{"formula": "slab of Si(110) whose top-layer atoms are each capped with one H", "case": "etch step (*Si)(*SiH)2SiH + F2(g) → (*Si)(*SiH)SiHF + *SiHF (F2 breaking the Si-Si chain bond), 1.25 nm² slab model", "xc": "r2SCAN+rVV10", "remark": "the molecule's second half may instead land elsewhere or escape", "Δμ_z per cell (surface with adsorbed products − initial surface, z pointing out of the surface) [e Å]": -0.11}